MACE-MPA-0 (machine-learned potential) gives In3Rh [Pnma] a Debye temperature (elastic) of 224.0 K.
HSE06 gives Sn4Ag2Pt [C2/m] a Debye temperature (elastic) of 213.4 K.
r2SCAN gives tr3-calcium disilicide a Debye temperature (elastic) of 542.7 K.
HSE06 predicts that MgAu3 [I4/mmm] has a Debye temperature (elastic) of 190.3 K.
r2SCAN gives SrCa4Bi2O2 [Pmm2] a Debye temperature (elastic) of 285.6 K.
HSE06 predicts that HfTiN [P4/nmm] (on the lattice of HfCrN) (remark: doubtful) has a Debye temperature (elastic) of 533.4 K.
PBEsol predicts that Cu3AsCl3 [Pm] has a Debye temperature (elastic) of 222.8 K.
PBEsol gives Rb2Sb2OSe3 [P1] a Debye temperature (elastic) of 120.0 K.
PET-OMat-S (machine-learned potential) gives NiAuS2 [P2/c] a Debye temperature (elastic) of 252.0 K.
r2SCAN predicts that InRh2Nb2Sb [I-42d] has a Debye temperature (elastic) of 340.6 K.
SG4 gives B2AsSb [R3m] a Debye temperature (elastic) of 544.6 K.
HSE06 gives RhIrMoTa [Pmmm] (on the lattice of WMoIrRh) a Debye temperature (elastic) of 415.5 K.
PBEsol predicts that VLuPO [Pmma] (on the lattice of LuVAsO) has a Debye temperature (elastic) of 254.5 K.
r2SCAN predicts that Sn2Nb [Fddd] has a Debye temperature (elastic) of 293.2 K.
r2SCAN predicts that Pb3Sn2HgTe6 [C2/m] has a Debye temperature (elastic) of 157.7 K.
optB88-vdW predicts that AlCuLa [P-6m2] has a Debye temperature (elastic) of 226.1 K.